{"compound": "TiSiC2", "space_group": "P3m1", "system": "neutral Si-on-Ti antisite (site 2 of 2), 32-atom cell", "method": "DFT-LDA", "theoretical widest DOS gap near the Fermi level EF [eV]": 1.000, "theoretical E_gap (HOMO-LUMO) [eV]": 1.000}